Computed values

Fe7InCN (F-43m); DFT-PBEsol; V/N 11 A^3/atom
Nb7Ge (Pm-3); DFT (r2SCAN); calculated energy band gap 0.0 eV
ordered PbSe0.8Te0.2 (I4/m); hybrid DFT (HSE06); calculated direct band gap 0.829 eV
FeNiF6 (R-3), on the lattice of FePdF6; DFT-PBEsol (remark: doubtful: the cells may be in different spin or electronic states, so their differences needn't come from the stated change); near-Fermi-level density of states (DOS, window half-width ≈ 0.2 eV) 0.197 states/eV per atom; spin polarization ratio near the Fermi energy 76.85 %
Cs2AuRhF6 (Fm-3m); DFT (r2SCAN); median optical excitation energy 6.112 eV
Mg3PdAu5Zn3 (Imm2), +1% uniaxial strain parallel to [100]; DFT-PBEsol; V/N 16 A^3/atom
Ge7Se6Te (C2/m), P = 3 GPa; WC; V/N 22 A^3/atom
Zr3TiO8 (P-43m), -2.4% biaxial strain in the (001) plane; MN15-L (remark: doubtful); hole eff. mass (directional harmonic avg.) 2.677 mₑ